compound, symmetry, system, method, remark, result, measured
SiO2, "Cc, #9", "Ag replacing Si (Ag_Si) (site 2 of 2), sublattice concentration 1/12", r²SCAN+D3(BJ), doubtful: the cell isn't fully relaxed, M_tot per cell 3 μB; largest atomic spin magnetic moment 0.801 μB, -
Bi3Sb3Se2Te7, "P1, #1", "neutral Se self-interstitial (Se_i), relative to the pure elements, supercell of 30 atoms", r²SCAN+D3(BJ), -, ΔEf 0.95 eV, -
ScCd3InO6, R3m, "Pb substituting for In, 1 in 4", r²SCAN+rVV10, "doubtful: the moment doesn't fit the electron count, so bands are partly filled on this k-mesh", M_tot per cell 0.556 μB; largest atomic spin magnetic moment 0.086 μB, -
Bi4Ge3O12, "I-43d, #220", "Ti replacing Bi (Ti_Bi), sublattice concentration 1/8", HSE, -, computed maximum gap around the Fermi energy 2.967 eV; computed electronic gap between occupied and empty levels 2.967 eV; M_tot per cell 1 μB; largest atomic spin magnetic moment 0.716 μB, "undoped Bi4Ge3O12 (eulytite, I-43d): band gap 4.1 eV (298 K, approximate)"